SbSeI in P63mc
functional: MACE-MPA-0+D3(BJ) (machine-learned potential)
bulk modulus: 23 GPa

SrZn₂O₃ in No. 71
functional: DFT-HSE06
bulk modulus: 130 GPa

SrMg₃PbN₄ in No. 2, P1 ordered phase, 27% dissimilar pairs
functional: PET-MAD-S 1.6+D3(BJ) (machine-learned potential)
bulk modulus: 94 GPa

TiV₄Nb in No. 216
functional: DFT-PBEsol
bulk modulus: 179 GPa

BaSiOSe₂ in No. 19, in the SrSiOSe₂ lattice
functional: DFT-PBEsol
bulk modulus: 49 GPa

PdNi₅ in No. 189
functional: DFT-r2SCAN
bulk modulus: 201 GPa

Gd₉ZnGa₂ in No. 65
functional: DFT-PBEsol
bulk modulus: 41 GPa

Ru₃Ga₂B₂ in No. 65
functional: DFT-HSE06
bulk modulus: 256 GPa

BiCuO2 in R-3m
functional: GAM
bulk modulus: 88 GPa

SrAu₂SiS₄ in No. 23
functional: PET-MAD-S 1.6 (machine-learned potential)
bulk modulus: 31 GPa

La₃Mg₄Lu in No. 123
functional: SevenNet-l3i5 (machine-learned potential)
bulk modulus: 38 GPa

TiGaCl₆ in No. 148
functional: DFT-r2SCAN
bulk modulus: 33 GPa